1. gaseous Ti(C4H9Se)2(C5H5)2 (C4H9Se has SMILES CC(C)(C)[Se-]), from the crystal with space group C2/c, 2 formula units per primitive cell, an ordered model of a disordered crystal: r2SCAN on an unrelaxed geometry taken from a crystal energy of the S = 1 state relative to the S = 0 state 146 kJ/mol
2. cubic W (tungsten) (Im-3m, no. 229), randomly distributed N interstitials, 6.0 defects per 100 lattice sites: r2SCAN on PBEsol geometries approximate W share of the projected DOS at the Fermi level 99 %, approximate N share of the projected DOS at the Fermi level 1 %
3. gas-phase dissociative ionization e⁻ + GaH2(NMe3) → GaH2⁺ + NMe3 + 2 e⁻: B2GP-PLYP-D3(BJ)//ωB97X-D3(BJ) (remark: not checked against measurements) thermochemical reaction threshold ΔE(0 K) 7.93 eV
4. F-doped silicon oxide (SiOF) with 7 at.% F (amorphous Si36F8O68 model), one NO molecule: transition-state theory on r2SCAN on r2SCAN+rVV10 geometries (remark: not checked against measurements; the glass is a bond-switching model; the search can miss sites where the gas takes an electron or reacts; uncertain by an order of magnitude or more; a real film may be far more permeable; in some cells a lower path may be missing) dilute-gas permeability at 25 °C (log10 of the value in mol/(m s Pa), median of 5 cells) -25.6, dilute-gas permeability at 200 °C (log10 of the value in mol/(m s Pa), median of 5 cells) -21.7, dilute-gas permeability at 400 °C (log10 of the value in mol/(m s Pa), median of 5 cells) -19.7, dilute-gas permeability at 900 °C (log10 of the value in mol/(m s Pa), median of 5 cells) -17.5
5. cubic dititanium carbide: r2SCAN+rVV10//rev-vdW-DF2 (remark: not checked against measurements) free energy of formation at 200 °C from harmonic phonons -0.761 eV atom⁻¹, free energy of formation at 300 °C from harmonic phonons -0.756 eV atom⁻¹, free energy of formation at 400 °C from harmonic phonons -0.751 eV atom⁻¹
6. the reaction MoCl* → Mo* + Cl* on Mo(111): rev-vdW-DF2 (remark: this method puts whole depositions too far uphill) ΔE of reaction with adsorbates at infinite separation 0.15 eV
7. α-quartz SiO2(0001) with 9.7 geminal silanols per nm², etch step (*O)2Si(OH)2 + HI(g) → (*O)2SiI(OH) + H2O(g) (HI replacing OH), 1.44 nm² cell: r2SCAN+rVV10 (remark: not checked against measurements) adsorption energy of the reactant in the initial state, negative when bound -0.25 eV, overall reaction energy, separated reactants to separated products 0.74 eV, energy change from the separated reactants to the products as adsorbed, desorption not included 0.18 eV, reaction energy of the product desorption step 0.55 eV
8. AlN(10-10), with one F on each top Al and one H on each top N, etch step *NH + HBr(g) → Br (on 1 Al) + *NH-H (HBr splitting its H-Br bond), 0.93 nm² cell: transition-state theory on rev-vdW-DF2//r2SCAN+rVV10 (remark: not checked against measurements) decadic logarithm of the barrier-crossing frequency per vacant site in s⁻¹ from the gas at 1 Torr and 25 °C -29.7, decadic logarithm of the barrier-crossing frequency per vacant site in s⁻¹ from the gas at 1 Torr and 250 °C -16.0, decadic logarithm of the barrier-crossing frequency per vacant site in s⁻¹ from the gas at 1 Torr and 600 °C -8.7, log₁₀ of the surface reaction rate constant k (s⁻¹) from the adsorbed state at 25 °C -26.1, log₁₀ of the surface reaction rate constant k (s⁻¹) from the adsorbed state at 250 °C -10.1, log₁₀ of the surface reaction rate constant k (s⁻¹) from the adsorbed state at 600 °C -1.6
9. amorphous Ga2O3, O atom (bonded to 3 Ga at 1.88 to 2.02 Å), defect-free, quenched sample 1: LAK on r2SCAN geometries (remark: such values missed their lab check; a learned potential made the glass) electric quadrupole coupling constant C_Q of the O-17 nucleus 4.21 MHz
10. bare (-111)-oriented monoclinic ZrO2 surface, ordered monolayer of the phosphonic acid C12H27O3P (R-PO(OH)2 → RPO3H* + H*, R = dodecyl, H* on a surface anion), areal density 4.51 nm⁻², 2-molecule supercell: rev-vdW-DF2 (remark: a proton has passed between the heads, so the equation gives their average form) no. of gauche bonds in tails 0 per cell, number of adsorbate–surface bonds averaged over the molecules 1.5 per molecule, mean bonding distance between oxygen in the molecule and zirconium in the surface 2.18 Å
11. zinc-blende Ge0.5Si0.5, Mg_Si defect, modeled as ordered, q = -2 defects at 1E20/cm³, 300 K, single-mode relaxation-time approximation, no phonon scattering by electrons or holes: HSE06 (partly with r2SCAN force constants) + T-matrix and Boltzmann transport (remark: the same calculation in r2SCAN missed its lab check on dopants that give free carriers; the change in the bonds probably reaches beyond the atoms calculated; the real, disordered material conducts heat much less well) frequency at which the cumulative κ_L reaches 50% of its total 1.4 THz, phonon mean free path (MFP) at which cumulative κ reaches 50% of the total 840 nm
12. polar orthorhombic (Pca21) Hf0.5Zr0.5O2 with Ge on 6.25% of the cation sites, stress-free, one quasi-random Hf15Zr15Ge2O64 cell: r2SCAN average low-frequency dielectric constant at constant strain 25.7, static dielectric tensor component ε_11 at fixed strain, with 1 along the long axis a 19.9, ε_b at fixed strain (static) 28.9, static k value along the polar c axis at fixed strain 28.2